DFT results

## Li₄BaN₂ in I4₁/amd, tetragonal
PET-OMat-S (machine-learned potential) results
incompressibility: 52 GPa

## Ti₃CN₂ in C2/m, monoclinic
PET-MAD-S 1.6 (machine-learned potential) results
incompressibility: 255 GPa